[DFT-r2SCAN] CuAlW2O8 (C2/c, monoclinic), spin polarization neglected: enthalpy of formation = -2.29 eV atom⁻¹
[DFT-r2SCAN] glaserite K1.5Na0.5SO4: enthalpy of formation = -2.03 eV atom⁻¹
[DFT-r2SCAN] Sc3In5TaO14 (P321, trigonal): enthalpy of formation = -2.39 eV atom⁻¹
[DFT-PBEsol] ordered TiIn0.8Al0.2 (P4/mmm, tetragonal): enthalpy of formation = -0.25 eV atom⁻¹